DFT results

compound	space group	case	method	result
ordered Zn$_{0.5}$Hg$_{0.5}$Se$_{0.5}$Te$_{0.5}$	R3m, #160	-	DFT (PBEsol)	frequency of the lowest Γ-point optical mode (negative values denote imaginary frequencies) 25.72 cm^-1
NbReS2Se2	P-6m2	-3% biaxial strain in the (0001) plane	DFT (LDA)	calculated energy gap 0.00 eV